First-principles data

r2SCAN meta-GGA gives an In atom (bonded to 5 O; 3.24 Å from the defect) at an O vacancy with one H 2.1 Å away (charge -1; as H on metal; the missing O was bonded to 1 Ga and 3 Zn; the metals nearest to the vacant site are Ga at 1.7 Å, Zn at 1.8 Å, Zn at 2.0 Å, Zn at 2.6 Å and Zn at 2.7 Å) in melt-quenched amorphous InGaZnO<sub>4</sub> (quench rate 270 K/ps) (remark: such values missed their lab check, which had only other elements; a learned potential made the glass; it may ionize in a larger cell; metals trap two of the electrons, and in HSE06 such forms are almost never as stable as charge +1; includes a lasting rearrangement of the glass) a ¹¹⁵In quadrupolar coupling constant C_Q of -141 MHz and a quadrupolar asymmetry of 0.52. HSE06 on r2SCAN geometries predicts that an In atom (bonded to 6 O; 3.75 Å from the defect) at interstitial H (charge -1; as H on metal; nearest metals In at 1.8 Å, In at 3.1 Å, In at 3.4 Å, In at 3.5 Å and In at 3.5 Å) in amorphous phase of In-Ga-Zn-O with 4:1:1 cation stoichiometry (remark: such values missed their lab check, which had only other elements; a learned potential made the glass; usually not the lowest form at this charge) has a ¹¹⁵In quadrupolar coupling constant C_Q of -132 MHz. HSE06 on r2SCAN geometries gives an In atom (bonded to 6 O; 3.87 Å from the defect) at an O vacancy with one H 2.9 Å away (charge -1; as H on metal; the missing O was bonded to 1 In and 2 Ga; the metals nearest to the vacant site are Ga at 1.4 Å, Ga at 1.6 Å, In at 2.2 Å, Ga at 2.8 Å and Ga at 3.5 Å) in amorphous phase of In-Ga-Zn-O with 2:3:1 cation stoichiometry (remark: such values missed their lab check, which had only other elements; a learned potential made the glass; metals trap two of the electrons, and in HSE06 such forms are almost never as stable as charge +1) a ¹¹⁵In quadrupolar coupling constant C_Q of 312 MHz. LAK on r2SCAN geometries gives an In atom (bonded to 6 O; 2.95 Å from the defect) at interstitial H (charge +1; as a hydroxyl; nearest metals In at 2.8 Å, In at 2.9 Å, In at 2.9 Å, In at 3.0 Å and In at 3.0 Å) in amorphous phase of In-Ga-Zn-O with 10:1:1 cation stoichiometry (remark: such values missed their lab check, which had only other elements; a learned potential made the glass; includes a lasting rearrangement of the glass) a ¹¹⁵In quadrupolar coupling constant C_Q of 117 MHz. HSE06 on r2SCAN geometries predicts that an In atom (with a share of the trapped electrons; neighbours O at 2.11, 2.11, 2.14 and 2.18 Å; nearest metal Zn at 2.91 Å; 4.38 Å from the defect) at interstitial H (charge -1; as a hydroxyl; nearest metals Zn at 2.5 Å, Zn at 2.7 Å, In at 2.8 Å, In at 2.8 Å and In at 2.9 Å) in amorphous indium-zinc oxide (5:1 In:Zn) (remark: such values missed their lab check, which had only other elements; a learned potential made the glass; it may ionize in a larger cell; metals trap two of the electrons, and in HSE06 such forms are almost never as stable as charge +1) has a ¹¹⁵In quadrupolar coupling constant C_Q of 121 MHz and a quadrupolar asymmetry of 0.27. r2SCAN meta-GGA predicts that an In atom (neighbours O at 2.07, 2.08, 2.11, 2.12 and 2.26 Å; nearest metal Ga at 3.02 Å; 2.19 Å from the defect) at an O vacancy (charge +2; the missing O was bonded to 2 In and 1 Ga; nearest metals Ga at 2.1 Å, In at 2.2 Å, In at 2.4 Å, Ga at 2.9 Å and Ga at 3.4 Å) in amorphous indium-gallium oxide (1:2 In:Ga) (remark: such values missed their lab check, which had only other elements; a learned potential made the glass) has a ¹¹⁵In quadrupolar coupling constant C_Q of -224 MHz and a quadrupolar asymmetry of 0.47. HSE06 on r2SCAN geometries predicts that an In atom (bonded to 5 O; 3.31 Å from the defect) at an O vacancy (charge 0; the missing O was bonded to 2 In and 1 Ga; nearest metals In at 1.6 Å, Ga at 1.7 Å, In at 2.6 Å, In at 3.3 Å and In at 3.6 Å) in amorphous indium-gallium oxide (2:1 In:Ga) (remark: such values missed their lab check, which had only other elements; a learned potential made the glass) has a ¹¹⁵In quadrupolar coupling constant C_Q of 153 MHz. r2SCAN meta-GGA gives an In atom (bonded to 6 O; 3.49 Å from the defect) at interstitial H (charge -1; as a hydroxyl; nearest metals Zn at 2.2 Å, In at 2.3 Å, In at 2.4 Å, In at 2.6 Å and Zn at 2.7 Å) in amorphous indium-zinc oxide (2:1 In:Zn) (remark: such values missed their lab check, which had only other elements; a learned potential made the glass; it may ionize in a larger cell; metals trap two of the electrons, and in HSE06 such forms are almost never as stable as charge +1; includes a lasting rearrangement of the glass) a ¹¹⁵In quadrupolar coupling constant C_Q of 147 MHz and a quadrupolar asymmetry of 0.60. r2SCAN meta-GGA predicts that an In atom (bonded to 5 O; to 4 O without the defect; 2.67 Å from the defect) at two interstitial H from a split H2 (charge 0; as one H on metal and a hydroxyl; the metals nearest to either H are Zn at 1.6 Å, In at 2.7 Å, In at 2.8 Å, Zn at 2.8 Å and In at 3.1 Å) in amorphous phase of In-Ga-Zn-O with 2:1:2 cation stoichiometry (remark: such values missed their lab check, which had only other elements; a learned potential made the glass) has a ¹¹⁵In quadrupolar coupling constant C_Q of -407 MHz and a quadrupolar asymmetry of 0.33. HSE06 on r2SCAN geometries predicts that an In atom (bonded to 6 O; 3.25 Å from the defect) at an O vacancy (charge +2; the missing O was bonded to 2 In and 2 Zn; nearest metals Zn at 2.2 Å, Zn at 2.7 Å, In at 2.8 Å, In at 3.0 Å and Zn at 3.1 Å) in amorphous indium-zinc oxide (1:2 In:Zn) (remark: such values missed their lab check, which had only other elements; a learned potential made the glass) has a ¹¹⁵In quadrupolar coupling constant C_Q of 295 MHz. LAK on r2SCAN geometries predicts that an In atom (bonded to 5 O; 2.05 Å from the defect) at an O vacancy (charge +2; the missing O was bonded to 1 In and 2 Zn; nearest metals In at 2.1 Å, Zn at 2.3 Å, Zn at 2.4 Å, Zn at 3.1 Å and Zn at 3.1 Å) in amorphous indium-zinc oxide (1:5 In:Zn) (remark: such values missed their lab check, which had only other elements; a learned potential made the glass) has a ¹¹⁵In quadrupolar coupling constant C_Q of 234 MHz. LAK on r2SCAN geometries gives an In atom (neighbours O at 2.13, 2.14, 2.19 and 2.23 Å; H at 1.83 Å; nearest metal Ga at 2.96 Å; 1.83 Å from the defect) at an O vacancy holding one H (charge -1; as H on metal; the missing O was bonded to 2 In and 1 Ga; nearest metals Ga at 1.7 Å, In at 1.8 Å, In at 2.2 Å, Ga at 3.1 Å and Ga at 3.4 Å) in amorphous phase of In-Ga-Zn-O with 3:2:1 cation stoichiometry (remark: such values missed their lab check, which had only other elements; a learned potential made the glass; it may ionize in a larger cell; metals trap two of the electrons, and in HSE06 such forms are almost never as stable as charge +1) a ¹¹⁵In quadrupolar coupling constant C_Q of -171 MHz and a quadrupolar asymmetry of 0.83. LAK on r2SCAN geometries predicts that an In atom (bonded to 4 O and 1 H; to 5 O without the defect; 1.87 Å from the defect) at interstitial H (charge -1; as H on metal; nearest metals Zn at 1.7 Å, In at 1.9 Å, Zn at 2.2 Å, Zn at 3.3 Å and In at 3.5 Å) in amorphous In-Ga-Zn oxide (In:Ga:Zn = 5:1:6) (remark: such values missed their lab check, which had only other elements; a learned potential made the glass; usually not the lowest form at this charge) has a ¹¹⁵In quadrupolar coupling constant C_Q of 336 MHz. LAK on r2SCAN geometries gives an In atom (bonded to 6 O; 3.65 Å from the defect) at an O vacancy (charge 0; the missing O was bonded to 3 Ga; nearest metals Ga at 1.6 Å, Ga at 2.5 Å, Zn at 2.6 Å, Ga at 2.6 Å and Ga at 3.3 Å) in amorphous phase of In-Ga-Zn-O with 1:3:2 cation stoichiometry (remark: such values missed their lab check, which had only other elements; a learned potential made the glass) a ¹¹⁵In quadrupolar coupling constant C_Q of -180 MHz. r2SCAN meta-GGA gives an In atom (bonded to 5 O at 2.07 to 2.29 Å) (the lower in coupling of 2 such) in amorphous phase of In-Ga-Zn-O with 5:1:3 cation stoichiometry (pristine, quenched model 6) (remark: such values missed their lab check, which had only other elements; a learned potential made the glass) a ¹¹⁵In quadrupolar coupling constant C_Q of -201 MHz and a quadrupolar asymmetry of 0.84. HSE06 on r2SCAN geometries gives an In atom (bonded to 6 O at 2.10 to 2.27 Å) in amorphous indium-zinc oxide (1:1 In:Zn) (pristine, quenched model 5) (remark: such values missed their lab check, which had only other elements; a learned potential made the glass) a ¹¹⁵In quadrupolar coupling constant C_Q of -122 MHz. HSE06 on r2SCAN geometries predicts that an In atom (bonded to 6 O; 3.74 Å from the defect) at interstitial H (charge +1; as a hydroxyl; nearest metals Ga at 2.4 Å, In at 2.6 Å, In at 2.7 Å, In at 3.4 Å and In at 3.6 Å) in amorphous indium-gallium oxide (3:1 In:Ga) (remark: such values missed their lab check, which had only other elements; a learned potential made the glass) has a ¹¹⁵In quadrupolar coupling constant C_Q of -234 MHz. r2SCAN meta-GGA gives an In atom (bonded to 5 O at 2.05 to 2.24 Å) in amorphous phase of In-Ga-Zn-O with 3:1:1 cation stoichiometry (pristine, quenched model 7) (remark: such values missed their lab check, which had only other elements; a learned potential made the glass) a ¹¹⁵In quadrupolar coupling constant C_Q of 281 MHz and a quadrupolar asymmetry of 0.85. LAK on r2SCAN geometries gives an In atom (neighbours O at 2.10, 2.12, 2.14, 2.22, 2.24 and 2.32 Å; nearest metal In at 3.07 Å; 2.73 Å from the defect) at interstitial H (charge +1; as a hydroxyl; nearest metals Zn at 2.4 Å, Ga at 2.4 Å, In at 2.6 Å, In at 2.6 Å and In at 2.7 Å) in amorphous phase of In-Ga-Zn-O with 1:2:1 cation stoichiometry (remark: such values missed their lab check, which had only other elements; a learned potential made the glass; the sign means little, as η is near 1) a ¹¹⁵In quadrupolar coupling constant C_Q of 196 MHz and a quadrupolar asymmetry of 0.97. LAK on r2SCAN geometries gives an In atom (bonded to 5 O; 3.11 Å from the defect) at an O vacancy holding two H (charge 0; as two H on metals; the missing O was bonded to 3 In; nearest metals In at 1.9 Å, In at 2.1 Å, In at 2.3 Å, In at 3.1 Å and Ga at 3.4 Å) in amorphous phase of In-Ga-Zn-O with 2:1:1 cation stoichiometry (remark: such values missed their lab check, which had only other elements; a learned potential made the glass) a ¹¹⁵In quadrupolar coupling constant C_Q of 79 MHz.